InGaZnO4 (amorphous, quench rate = 3 K/ps), O atom (bonded to 2 In, 1 Ga and 1 Zn; to 2 In and 1 Ga without the defect; 3.56 Å from the defect) at interstitial H (charge -1; as a hydroxyl; nearest metals Ga at 2.4 Å, Zn at 2.6 Å, Ga at 2.6 Å, In at 2.7 Å and In at 2.9 Å); r2SCAN (remark: such values missed their lab check; a learned potential made the glass; metals trap two of the electrons, and in HSE06 such forms are almost never as stable as charge +1; includes a lasting rearrangement of the glass); ¹⁷O NMR quadrupolar coupling parameter C_Q -1.93 MHz; ηQ 0.86